Simulation summary

rev-vdW-DF2 predicts that the band of the Si-C stretch of CH3 bonded to Si (mixed with the wag of SiH2 bonded to C and Si; one mode per cell) at the reacting site before the step SiH2CH3* → SiH* + CH4(g) (at two bonded surface atoms (Si-SiH2CH3 and Si-H)) on otherwise hydrogen-terminated Si(110) surface (in-plane cell area of 1.3 nm²) (remark: not checked against measurements) has a surface-normal component of the infrared intensity per cell of 22 km/mol.